DFT results

wurtzite InAs (P6_3mc) was studied in LDA, where its frequency of the lowest Γ-point optical mode (negative values denote imaginary frequencies) equals 38.65 cm^-1.

Within PET-OMat-S (machine-learned potential), PtCoNi2Si4 (Pm) is found to have a frequency of the lowest Γ-point optical mode (negative values denote imaginary frequencies) of 110.6 cm^-1.

Au2PdIn3Sn6 (Cm) was studied in MACE-MPA-0 (machine-learned potential), where its frequency of the lowest Γ-point optical mode (negative values denote imaginary frequencies) equals 17.23 cm^-1.

Measurements on PbTiO3 (P4mm) find an electronic permittivity of 6.25 and a refractive index of 2.6977 (at 589 nm). tetragonal PbTiO3 (P4mm) was studied in PBEsol, where its frequency of the lowest Γ-point optical mode (negative values denote imaginary frequencies) equals 89.15 cm^-1, its ε∞ (isotropic average) equals 7.191, its direction-averaged n(0) equals 2.682 and its birefringence (ne − no) equals -0.111.

MoP (P6_3/mmc) (+2% biaxial strain in the (0001) plane) was studied in SevenNet-l3i5 (machine-learned potential), where its frequency of the lowest Γ-point optical mode (negative values denote imaginary frequencies) equals 105.6 cm^-1.

Within r2SCAN, LiLaIn6 (P4/mmm) (+3% uniaxial strain along [110]) is found to have a frequency of the lowest Γ-point optical mode (negative values denote imaginary frequencies) of 41.49 cm^-1.

TaW2Nb (Pmmm) was studied in PET-MAD-S 1.6 (machine-learned potential), where its frequency of the lowest Γ-point optical mode (negative values denote imaginary frequencies) equals 126.6 cm^-1.

Within CHGNet 0.3.0 (machine-learned potential), InGaZnO4 (R3m) is found to have a frequency of the lowest Γ-point optical mode (negative values denote imaginary frequencies) of 80.40 cm^-1.

Within PBEsol, CdZnSSe (P3m1) (+1.2% uniaxial strain along [0001]) is found to have a frequency of the lowest Γ-point optical mode (negative values denote imaginary frequencies) of 46.22 cm^-1.

SnSiGe2 (P3m1) (+2.4% uniaxial strain along [11-20]) was studied in PBE, where its frequency of the lowest Γ-point optical mode (negative values denote imaginary frequencies) equals 40.63 cm^-1.

Within MACE-MPA-0 (machine-learned potential), HfZr2SnS8 (I-4) is found to have a frequency of the lowest Γ-point optical mode (negative values denote imaginary frequencies) of 47.24 cm^-1.

Within SevenNet-0+D3(BJ) (machine-learned potential), Ga4TeSe3 (P3m1) is found to have a frequency of the lowest Γ-point optical mode (negative values denote imaginary frequencies) of 18.71 cm^-1.

Within PET-OMAD-S (machine-learned potential), TiZr2TaSi4 (Pmmm) is found to have a frequency of the lowest Γ-point optical mode (negative values denote imaginary frequencies) of -56.62 cm^-1.

NbOI2 (C2) (-1% uniaxial strain along [001]) was studied in MACE-MPA-0+D3(BJ) (machine-learned potential), where its frequency of the lowest Γ-point optical mode (negative values denote imaginary frequencies) equals 46.48 cm^-1.

Within PET-MAD-S 1.6 (machine-learned potential), CdB4Ga (Pmmm) is found to have a frequency of the lowest Γ-point optical mode (negative values denote imaginary frequencies) of -51.18 cm^-1.

Within SevenNet-l3i5+D3(BJ) (machine-learned potential), InTe (P-6m2) is found to have a frequency of the lowest Γ-point optical mode (negative values denote imaginary frequencies) of 19.43 cm^-1.